r2SCAN+rVV10 run on InBrF2 (space group C2/m) finished: E_f = -2.16 eV atom⁻¹
r2SCAN+rVV10 run on Ag2HgSnTeS3 (space group Cm), 119Sn Mössbauer parameters finished: δ(Sn) relative to CaSnO3 or SnO2 = 1.58 mm/s, quadrupole splitting (QS) at the Sn site = 0.07 mm/s, principal component of the electric field gradient at the tin site = -0.78 ×10²¹ V/m², η_Q(Sn) = 0.37